formula  space group  theory  result
orthorhombic Mn$_2$PPd$_8$  Immm  r²SCAN  maximum local spin magnetic moment μ$_{spin}$ within a sphere 4.20 μB
monoclinic Mo$_2$S$_4$V  C2/m  r²SCAN  maximum local spin magnetic moment μ$_{spin}$ within a sphere 2.12 μB
orthorhombic EuMnOSe  Cmc2$_1$  r²SCAN  maximum local spin magnetic moment μ$_{spin}$ within a sphere 6.65 μB; relative energy of the lowest-lying non-altermagnetic spin structure (lowest altermagnet taken as zero) -18 meV per magnetic atom
Hf3V2Ge3  P63/mcm  r²SCAN  maximum local spin magnetic moment μ$_{spin}$ within a sphere 1.36 μB; avg. spin splitting (VBM − 1 eV to VBM) 0.047 eV; average spin splitting within 1 eV above the conduction band minimum 0.035 eV; largest transport spin polarization 0.0 %; relative energy of the lowest-lying non-altermagnetic spin structure (lowest altermagnet taken as zero) 41 meV per magnetic atom
tetragonal CoNb$_2$Pt  P4/mmm  r²SCAN  maximum local spin magnetic moment μ$_{spin}$ within a sphere 1.43 μB
monoclinic Al$_3$C$_3$Cr$_2$Nb$_4$  C2/c  r²SCAN  maximum local spin magnetic moment μ$_{spin}$ within a sphere 1.83 μB; relative energy of the lowest-lying non-altermagnetic spin structure (lowest altermagnet taken as zero) -121 meV per magnetic atom
tetragonal AsCoGaO  P4/nmm  r²SCAN  maximum local spin magnetic moment μ$_{spin}$ within a sphere 0.16 μB
tetragonal Co$_5$Cr$_2$Mn  I4/mmm  r²SCAN  maximum local spin magnetic moment μ$_{spin}$ within a sphere 3.34 μB
ZrCoIrAl  F-43m  r²SCAN  maximum local spin magnetic moment μ$_{spin}$ within a sphere 1.48 μB
monoclinic Gd$_4$O$_4$Te$_4$Ti  C2/m  r²SCAN  maximum local spin magnetic moment μ$_{spin}$ within a sphere 6.85 μB
monoclinic Bi$_2$NpS$_6$Tl$_3$  C2/m  r2SCAN+rVV10  maximum local spin magnetic moment μ$_{spin}$ within a sphere 3.65 μB
triclinic F$_6$LuNa$_2$  P1  r²SCAN  maximum local spin magnetic moment μ$_{spin}$ within a sphere 0.46 μB